PBEsol on HSE06 geometries run on monoclinic hafnia [P21/c], B on the Hf site, charge 0, spin 1/2, about C1 symmetry, nucleus: Hf with 7 O at 2.03 to 2.25 Å, 4.22 Å from the atom with the most spin (remark: the isotropic part lacks core polarization) finished: isotropic ¹⁷⁷Hf hyperfine coupling a = 25.9 MHz, axial ¹⁷⁷Hf hyperfine coupling b (A∥ = a + 2b) = 5.83 MHz